Simulation summary

hydroxylated m-HfO2(001) at a bridging OH coverage of 7.6 nm⁻², C atom (in C4HF6; bonded to H, F and 2 C) of reacted hexafluorobutadiene (turned into C4HF6 (with H from the slab, on Hf and O)), θ = 0.95 nm⁻²; PBEsol ΔSCF on r2SCAN+rVV10 geometries (remark: its lab check passed, but had no case like this; other products may be lower); C 1s BE (vs. E_vac of the adsorbate-free surface, one-point calibration to experiment): 292.77 eV